{"compound": "ordered Hg₀.₇₅Zn₀.₂₅Te", "space_group": "R3m", "method": "DFT (LDA)", "C44 [GPa]": 15.08, "polycrystalline Poisson's ratio ν (Hill average)": 0.362, "longitudinal wave velocity of the polycrystalline aggregate [km s⁻¹]": 3.165, "transverse sound velocity v_t of the polycrystalline aggregate [km s⁻¹]": 1.472, "Debye temperature Θ_D from the average sound velocity [K]": 155.2}
{"compound": "Fe₄CoGa₅", "space_group": "P4/mmm", "method": "SevenNet-l3i5 (machine-learned potential)", "C44 [GPa]": 83.52, "polycrystalline Poisson's ratio ν (Hill average)": 0.348}
{"compound": "Nb₃CrAl₂C₂", "space_group": "P3m1", "method": "SevenNet-0 (machine-learned potential)", "C44 [GPa]": 60.15, "polycrystalline Poisson's ratio ν (Hill average)": 0.352, "longitudinal wave velocity of the polycrystalline aggregate [km s⁻¹]": 6.367, "transverse sound velocity v_t of the polycrystalline aggregate [km s⁻¹]": 3.040, "Debye temperature Θ_D from the average sound velocity [K]": 423.2}
{"compound": "Ru8Sn", "space_group": "I4/mmm", "method": "PET-OMat-S (machine-learned potential)", "C44 [GPa]": 149.4, "polycrystalline Poisson's ratio ν (Hill average)": 0.290, "longitudinal wave velocity of the polycrystalline aggregate [km s⁻¹]": 5.905, "transverse sound velocity v_t of the polycrystalline aggregate [km s⁻¹]": 3.212, "Debye temperature Θ_D from the average sound velocity [K]": 436.9}